Computed values

formula & symmetry & theory & elastic constant (C46) [GPa] \\
\hline
AuAsOS & P2$_1$, no. 4 & r2SCAN & 1.8 \\